First-principles data

formula	space group	case	method	remark	result
WTiO4	Pmc21	nitrogen-on-oxygen substitution (next to 2 W), 1 in 16	DFT-HSE06	-	density of states within about 0.4 eV of the Fermi level 0.118 states/eV per atom
Zn3CdSSe2Te	Ima2	-	vdW-DF3-opt1	doubtful: it includes the strain energy of another functional's geometry	energy of mixing from Cd4SSe2Te and Zn4SSe2Te in the Amm2 structure 12.39 meV/atom
Co2ZrSi2	I4/mmm	cadmium-on-silicon substitution, 1 in 10	DFT-PBEsol	-	density of states within about 0.4 eV of the Fermi level 0.612 states/eV per atom
In5AlP4As2	Pm	cadmium-on-aluminum substitution, 1 in 4	DFT-HSE06	-	substitution energy 1.95 eV